Computed values

amorphous SiO2 with 1.4 free OH per nm², one impact of a neutral 5 eV F atom, incident along the normal, on a line that passes 0.34 Å from O 0.6 Å below the top and 1.46 Å from Si 1.2 Å below the top, slab at 0 K, depths below the host's highest atom, negative above it; r2SCAN molecular dynamics (remark: the total energy wasn't well conserved; one trajectory, not a mean; a learned potential made the glass); kinetic energy of the slab (at 87.7 fs): 3.20 eV; kinetic energy of the slab (at 120.3 fs): 2.86 eV; kinetic energy of the slab (at 160.6 fs): 3.18 eV; kinetic energy of the slab (at 199.6 fs): 2.96 eV
hydroxylated monoclinic HfO2 (-111) with terminal and bridging OH densities of 2.3 and 2.3 nm⁻², one impact of a neutral 50 eV Ar atom, incident along the normal, aimed at a point 0.1 Å from the highest Hf atom, on a line that passes 1.78 Å from O 0.7 Å below the top and 0.10 Å from Hf 1.7 Å below the top, slab at 0 K, depths below the host's highest atom, negative above it; r2SCAN molecular dynamics (remark: the pseudopotentials make the closest collision's repulsion too high; the total energy wasn't well conserved; one trajectory, not a mean); kinetic energy of the slab (at 26.7 fs): 23.06 eV; kinetic energy of the slab (at 34.1 fs): 25.47 eV; kinetic energy of the slab (at 40.5 fs): 24.01 eV; kinetic energy of the slab (at 46.9 fs): 22.71 eV; kinetic energy of the slab (at 87.4 fs): 11.70 eV; kinetic energy of the slab (at 451.8 fs): 10.11 eV